Calculated properties

Compound; Symmetry; System; Functional; Remark; Effective mass of electrons [m_e]
anatase hafnium dioxide; -; -; GLLB-SC; -; 0.74
Sr2ScNbO6; P4/mmm; -; PBEsol+U; -; 0.62
WMo3O12; Pm; -1.5% biaxial strain in the (001) plane, other dimensions held; GGA-PBE; -; 0.72
NbReS4; -; two-dimensional (2D) nanosheet; GGA-PBEsol; doubtful: the k-points may have missed a band edge, or a crossing of bands; 0.81
ScInAlN3; P3m1; uniaxial ε_[11-20] = +1.5%, ε_⊥ = 0; GGA-PBEsol; doubtful; 0.57
VNbO5; Pm; -; LDA; doubtful; 0.97
alpha-cadmium orthotellurate; -; -; GGA-PBEsol; -; 0.17
AsFeO3; R3m; -; GGA-PBE; -; 4.44
MgZn5Te6; Cm; -; GGA-PBE; -; 0.09
LuSi2TaO8; I-4; -; GGA-PBE; doubtful: the k-points may have missed a band edge, or a crossing of bands; 4.34
ScIn2GaO6; R3; -1% (0001) biaxial strain; GGA-PBE; -; 0.27
GeSiO4; P21; at 4 GPa; r²SCAN; -; 0.50